Simulation summary

Task: estimate the r²SCAN result for Al on Si's site near the interface of nitrided SiO2 on the polar faces of 4H-SiC (depth 5.8 Å into 4H-SiC measured from interface 1, the (0001) Si face of 4H-SiC facing nitrided SiO₂) (remark: one site in one model; the same calculation in HSE06 missed its lab check).
Answer: transition level above valence band of 4H-SiC (0/-1) 0.33 eV